First-principles data

MACE-MPA-0 (machine-learned potential) gives Ag2Al2SSe3 [C2] (remark: without LO-TO splitting) a highest phonon wavenumber at q = 0 (without LO–TO splitting) of 386 cm^-1.
GGA-PBEsol predicts that MnAg3S4 [I-42m] (remark: without LO-TO splitting) has a highest phonon wavenumber at q = 0 (without LO–TO splitting) of 413 cm^-1.
GGA-PBEsol gives Mn1 Pd10 [C2/m] (remark: without LO-TO splitting) a highest phonon wavenumber at q = 0 (without LO–TO splitting) of 214 cm^-1.
PET-OMat-S (machine-learned potential) predicts that Fe3PtPd2 [Pmmm] (remark: without LO-TO splitting) has a highest phonon wavenumber at q = 0 (without LO–TO splitting) of 255 cm^-1.
GGA-PBEsol gives Ag1 Cd1 In1 Se3 [Cm] (remark: without LO-TO splitting) a highest phonon wavenumber at q = 0 (without LO–TO splitting) of 217 cm^-1.
PET-OMat-S (machine-learned potential) predicts that Br3 Cl1 Pd1 Tl2 [Amm2] (remark: without LO-TO splitting) has a highest phonon wavenumber at q = 0 (without LO–TO splitting) of 287 cm^-1.
MACE-MPA-0 (machine-learned potential) gives Mo1 V1 [P4/nmm] (remark: without LO-TO splitting) a highest phonon wavenumber at q = 0 (without LO–TO splitting) of 309 cm^-1.
GGA-PBEsol gives Au3 Cu1 Mg4 [R-3m] (remark: without LO-TO splitting) a highest phonon wavenumber at q = 0 (without LO–TO splitting) of 277 cm^-1.
GGA-PBEsol predicts that Nb1 Pt2 [I4/mmm] (remark: without LO-TO splitting) has a highest phonon wavenumber at q = 0 (without LO–TO splitting) of 177 cm^-1.
MACE-MPA-0 (machine-learned potential) predicts that ScPdP [Pnma] (remark: without LO-TO splitting) has a highest phonon wavenumber at q = 0 (without LO–TO splitting) of 296 cm^-1.
PET-OMAD-S (machine-learned potential) predicts that Al1 Y6 Zn5 [Cmmm] (remark: without LO-TO splitting) has a highest phonon wavenumber at q = 0 (without LO–TO splitting) of 249 cm^-1.
SevenNet-0 (machine-learned potential) gives Cs2 F5 Nb1 O1 Rb1 [I4mm] (remark: without LO-TO splitting) a highest phonon wavenumber at q = 0 (without LO–TO splitting) of 857 cm^-1.